Calculated properties

| crystal | symmetry | system | theory | remark | result |
|---|---|---|---|---|---|
| surface reaction SiH3F* → SiH3* + F* on the Si-terminated PtSi(011) surface (axes b < a < c) | - | - | rev-vdW-DF2 | this method missed its lab check | activation barrier relative to the adsorbed reactant 0.56 eV; saddle-point energy with respect to the gaseous reactant 0.31 eV |
| β-Si3N4(0001) termination carrying 6.0 NH2 + 6.0 NH per nm² | - | N atom (in AlCl2H5HfN3; bonded to 2 H, Al and Hf) of the adsorbed product of the step Hf-N-H* + AlCl3 → Hf-N-AlCl2* + HCl (earlier: HfCl4 binds at N-H and loses Cl as HCl, then NH3 replaces the grafted group's Cl with NH2, releasing HCl (three times)), coverage 0.67 per nm² | r2SCAN ΔSCF on r2SCAN+rVV10 geometries | not checked against measurements; the product may have lower forms | N 1s chemical shift referenced to the nitrogen atom bonded to 3 H in the free NH3 molecule -3.41 eV; N 1s binding-energy shift excluding final-state relaxation, relative to N coordinated to 3 H in gaseous NH3 -1.02 eV; final-state relaxation contribution to the N 1s chemical shift from nitrogen bonded to 3 hydrogen atoms in the free NH3 molecule -2.39 eV |
| one W atom on free-standing graphene with a divacancy whose 4 rim atoms are alternately substituted by N and O | - | - | rev-vdW-DF2 on r2SCAN+rVV10 geometries | not checked against measurements; a trap on the path costs more to leave; assumes that the spin changes freely; leaving the opening costs more | energy barrier for passing through the monolayer from the landing site 2.17 eV |
| Al(C2H5)Br2* ⟶ Al(C2H5)Br* + Br* at the Al-terminated (110) facet of γ-phase TiAl | - | - | rev-vdW-DF2 | this method missed its lab check; the top lies below the separated reactants or products | activation barrier relative to the adsorbed reactant 0.08 eV; saddle-point energy with respect to the gaseous reactant -1.79 eV |
| SiH3⁻ formation from B(SiH3)2 by gas-phase DEA with loss of neutral B(SiH3) | - | - | ωB97M-V//ωB97X-D3(BJ) | not checked against measurements; a structure keeps a stray imaginary mode | thermochemical onset at 0 K 1.85 eV |
| Cu (copper) | Fm-3m, No. 225 | Ru solute atom at the (111) surface, unreconstructed, with the B step (close-packed, with a triangular microfacet), on the vicinal (332) surface with terraces 11.7 Å wide, one Ru per 7.6 Å of step, with Ru in place of a step-edge Cu atom | r2SCAN+rVV10 on rescaled PBEsol geometries | relaxed with another moment than this method's | local magnetic moment on Ru 1.6 μ_B |
| γ-indium monoselenide | R3m, No. 160 | interstitial Cu, with the pure elements as reservoirs | rev-vdW-DF2 with HSE06 band edges | a lower state may be missing; not checked against measurements | defect formation energy E^f for a mid-gap Fermi level 0.94 eV; favoured charge state with the Fermi energy at the middle of the band gap 1 e |
| neutral aqueous hydrolysis of Si(SiH3)F2-H (a molecular model of silicon) at the Si–H bond | - | 3 further explicit waters, in pure water, associative path | ωB97M-V/SMD//B3LYP-D4 | this method missed its lab check | activation free energy at 25 °C (largest rise from the reactants or any earlier minimum) 64.4 kJ/mol; log10 k (Eyring, per bond, k in s⁻¹, 25 °C, pure water) 1.5 |
| the first transition state in the aqueous cleavage of the Zn-O bond of Zn(OH)(H2O)2-OZn(OH)(H2O)2 (a cluster model of an oxide of In, Ga, Zn or Sn, such as IGZO or ITO) by HCl | - | 3 further explicit waters, etchant at 1 mol/L, its parts already together, a path on which the metal first binds the new group; at this point: Zn-Cl forms and Zn-O breaks | B3LYP-D4/C-PCM | - | d(Zn–O) for the bond to the leaving group 1.998 Å; unsigned wavenumber of the imaginary mode 82 cm^-1; length of the forming Zn–Cl bond 2.917 Å; angle between the incoming and leaving groups at the reaction center 101 degrees |
| aqueous-phase reaction GeCl3(OH) + H2O → GeCl3(OH)2⁻ + H⁺ | - | - | ωB97M-V/SMD//B3LYP-D4 with 12 explicit outer waters | this method missed its lab check; the method's mean absolute error on like measurements is 1.6 log units; a structure keeps a stray imaginary mode | pKa value at 25 °C -2.4; standard Gibbs free energy change for the reaction at 25 °C -13.6 kJ/mol |
| TiO2 in the rutile structure with Y on 2 of the Ti sites and 1 O site left vacant in 8 formula units | - | lowest arrangement found, (110) film at +2% biaxial strain, space group Imm2 | r2SCAN+rVV10 | not checked against measurements; for one orientation of the dopants | effective coordination number of Y 6; largest yttrium shift from the ideal position 0.12 Å; largest oxygen shift from the ideal position 0.25 Å |
| gas-phase reaction SbH2F → SbH + HF | - | - | CCSD(T)//PBE0-D3(BJ) | not checked against measurements | reaction enthalpy at 298 K 107.6 kJ/mol |
| amorphous Al2O3 film on amorphous SiO2 | - | Si atom (bonded to 4 O at 1.59 to 1.77 Å; 3.3 Å from the defect's centre; 2.0 Å into the amorphous SiO2 from the interface) at an O vacancy (charge +2; 1.2 Å into the amorphous Al2O3 from the interface) in a stack | PBEsol ΔSCF on HSE06 geometries | atoms' shifts narrowly missed their lab check; one small model of the interface; includes a wider rearrangement of the stack; the frozen core made Si's shifts 12% too large in test molecules | Si 2p CLS vs. the same atom with the defect absent 2.38 eV; Si 2p core-level shift in the initial-state approximation, with respect to the same atom in the absence of the defect 2.48 eV; final-state contribution to the Si 2p core-level shift relative to the same atom without the defect -0.10 eV |
| ZrO2 | Pca21 | Hf on Zr's site | DD-RSH-CAM | the carriers may be the host's own; a charge may not be stable | highest thermodynamically stable charge state 2 e |
| amorphous In-Ga-Zn oxide (In:Ga:Zn = 3:1:1) | - | In atom (bonded to 5 O; 3.17 Å from the defect) at an O vacancy (charge +2; the missing O was bonded to 3 In; nearest metals In at 2.1 Å, In at 2.2 Å, In at 2.3 Å, In at 3.2 Å and In at 3.3 Å) | r2SCAN | not checked against measurements; a learned potential made the glass; without the cell's charged background, about 0.2 eV higher per unit of positive charge; with the core hole its sign may differ | In 1s binding energy shift in the initial-state approximation, relative to the In mean in the pristine film 0.03 eV; In 1s binding energy shift without final-state effects, relative to the same atom in the absence of the defect -0.06 eV |
| W (tungsten) | Im-3m, No. 229 | S in an interstitial site at the mixed dislocation with b = (1/2)⟨111⟩ and a 71° angle between line and Burgers vector, Burgers vector 1/2⟨111⟩, line along ⟨111⟩, glide plane (110), one defect per 8.2 Å of line | PBEsol | - | bulk value of the shortest S bond length 2.12 Å; Lowdin charge of S, bulk 0.38 e |
| amorphous InGaZnO4 | - | O atom (bonded to 2 In and 2 Zn; 2.54 Å from the defect) at interstitial H (charge +1; as a hydroxyl; nearest metals Zn at 2.5 Å, Zn at 2.5 Å, In at 2.6 Å, Zn at 2.7 Å and Ga at 3.1 Å) | r2SCAN | not checked against measurements; a learned potential made the glass; includes a lasting rearrangement of the glass; without the cell's charged background, about 0.2 eV higher per unit of positive charge; with the core hole its sign may differ | O 1s binding energy shift in the initial-state approximation, relative to the O mean in the pristine film 0.21 eV; O 1s binding energy shift without final-state effects, relative to the same atom in the absence of the defect -0.28 eV |
| H interstitial in amorphous Ga-Zn-O (Ga:Zn = 5:1) | - | 174-atom sample no. 4 | HSE06 | a learned potential made the glass; the activation energy is too high, to judge by measurements | percolation barrier for migration, referenced to the deepest site, charge +1 1.67 eV |
| Σ5 (310)[001] symmetric tilt grain boundary in L12 Al3Sc | - | - | r2SCAN | - | minimum Al–Al separation 2.54 Å; shortest aluminum-scandium distance 2.85 Å; minimum Sc–Sc separation 3.39 Å |
| the reaction 1/3 Ru3(CO)12(g) + 4 O3(g) → Ru(s) + 4 CO2(g) + 4 O2(g) | - | - | ωB97M-V with measured sublimation enthalpies | this method missed its lab check | ΔHr at 298 K -17.74 eV |
| interstitial H near the interface of amorphous Al2O3 on amorphous InGa3Zn2O8 | - | 5.7 Å into the amorphous Al2O3 from interface 2, bonded to 1 O at charge +1, bonded to 2 Al at charge -1, Fermi level at the VBM of amorphous InGa3Zn2O8, against H2 molecules | r2SCAN | one site in one model; not checked against measurements | E_form(q = +1) -2.16 eV; E_form(q = 0) 2.38 eV |
| Ga2O3 with an amorphous structure | - | O atom (neighbours Ga at 1.88 Å (which has 4 O), Ga at 1.89 Å (4 O), Ga at 1.95 Å (5 O); 1.97 Å from the defect) at an O vacancy (charge +2; the missing O was bonded to 2 Ga; nearest metals Ga at 2.4 Å, Ga at 2.7 Å, Ga at 3.0 Å, Ga at 3.3 Å and Ga at 3.5 Å) | r2SCAN ΔSCF | not checked against measurements; a learned potential made the glass; without the cell's charged background, about 0.2 eV higher per unit of positive charge | O 1s chemical shift in binding energy, referenced to the average of all O sites in the defect-free film 0.71 eV |
| reaction between adsorbed RhCl(PF3)2 and one hydrogen adatom giving surface-bound Rh(PF3)2 and HCl on the Si-terminated (011) face of MnP-structured RhSi (axes chosen so that b < a < c) | - | - | harmonic transition-state theory on RPBE//rev-vdW-DF2 | - | base-10 logarithm of the per-site forward rate constant in s⁻¹ at 200 °C and unit coverages 0.2; base-10 logarithm of the per-site forward rate constant in s⁻¹ at 300 °C and unit coverages 2.5; base-10 logarithm of the per-site forward rate constant in s⁻¹ at 400 °C and unit coverages 4.2; log10(k_rev/s⁻¹) at 300 °C, per site at unit coverages 9.3 |
| H-terminated Si(100)-(2×1) with one H per dimer atom | - | reaction Si-H* + Hf(NEt2)4 → Si-Hf(NEt2)3* + HNEt2 (ligand exchange on a hydrogen-ended surface), 1.18 nm² cell | rev-vdW-DF2//r2SCAN+rVV10 | not checked against measurements; a lower path may exist; crowded by its periodic images | forward reaction barrier from the adsorbed state 0.67 eV; transition state energy with respect to the isolated reactants -0.24 eV; reverse activation energy from the adsorbed products 0.18 eV |
| non-crystalline HfO2 with 6.7 surface OH groups per square nanometer | - | reaction O-H* + Hf(MeCp)2Me(OMe) → O-Hf(MeCp)2Me* + MeOH (Hf(MeCp)2Me(OMe) = methoxo(methyl)bis(methylcyclopentadienyl)hafnium) at a full inhibitor layer of butanethiol (bound by BuSH + OH* → C4H9S* + H2O; 3.3 per nm²), less one molecule per cell,, 1.19 nm² cell | HSE06-D3(BJ)//r2SCAN+rVV10 | not checked against measurements; one patch of a glass that a learned potential made | TS energy relative to separated reactants -0.54 eV; transition-state energy relative to the adsorbed state 0.47 eV; TS energy on the inhibited surface relative to that on the uninhibited surface, each at its best site 0.31 eV; energy change of reaction from isolated reactants to adsorbed products -0.69 eV; reaction energy to the fully separated products, referenced to the separated reactants -0.10 eV |
| RhCl(PF3)2 + Si → Rh(PF3)2 + SiCl reaction with all species adsorbed on Rh(211) | - | - | r2SCAN+rVV10//rev-vdW-DF2 | this method puts whole depositions too far uphill; a bond is so stretched that an adsorbate may be little more than its pieces; the slab's lower magnetic state isn't used | reaction energy with each species adsorbed separately -0.16 eV |
| AlN (aluminum nitride) | P6_3mc, No. 186 | basal Shockley partial with an angle of 90° between its Burgers vector and line direction, Burgers vector 1/3⟨1-100⟩, line along ⟨11-20⟩, glide plane (0001), lowest core structure found, dipole array with cores 14 Å apart | HSE06 on r2SCAN geometries | not checked against measurements; a split core, whose energy depends on the cell | average line energy of the Al- and N-terminated dislocation cores, sum of core, elastic strain and fault terms 1.593 eV/Å |
| GaAs (gallium arsenide) | F-43m, No. 216 | in uniaxial strain normal to (111), lateral lattice held | r2SCAN | - | interatomic distance of the most elongated Ga-As neighbor pair at 0% strain in tension 2.455 Å; interatomic distance of the most elongated Ga-As neighbor pair at 1.2% strain in tension 2.475 Å; interatomic distance of the most elongated Ga-As neighbor pair at 3% strain in tension 2.507 Å; interatomic distance of the most elongated Ga-As neighbor pair at 6% strain in tension 2.568 Å; interatomic distance of the most elongated Ga-As neighbor pair at 9% strain in tension 2.637 Å; interatomic distance of the most elongated Ga-As neighbor pair at 12% strain in tension 2.723 Å |
| amorphous indium zinc oxide with an atomic In:Zn ratio of 5:1 | - | In atom (bonded to 6 O; 3.87 Å from the defect) at an O vacancy holding one H (charge +1; as H on metal; the missing O was bonded to 3 In and 1 Zn; nearest metals In at 2.0 Å, Zn at 2.5 Å, In at 2.6 Å, In at 2.8 Å and In at 3.0 Å) | LAK on r2SCAN geometries | such values missed their lab check, which had only other elements; a learned potential made the glass | ¹¹⁵In C_Q 231 MHz |
| elementary step C2H6_ad → 2 CH3_ad on Al-terminated Al3Ta(110) | - | - | rev-vdW-DF2 | - | dTS(C–C) of the breaking bond 2.19 Å; magnitude of the imaginary frequency at the transition state in the rigid-slab approximation 582 cm^-1; net Bader charge of the adsorbate at the transition state -0.47 e; ZPE correction to the forward barrier -0.13 eV |
| ZrSi | Cmcm | interstitial Si | PBEsol + dilute-defect thermodynamics | not checked against measurements | effective defect formation energy in the stoichiometric compound at low temperature 4.43 eV |
| one Au atom on a substrate-free 1T-ZrS2 single layer with an isolated S vacancy in the upper atomic plane of S | - | - | r2SCAN+rVV10 | not checked against measurements | energy barrier for penetration through the sheet from above, measured from the landing site 2.78 eV; energy barrier for penetration through the sheet from below, measured from the landing site 0.28 eV |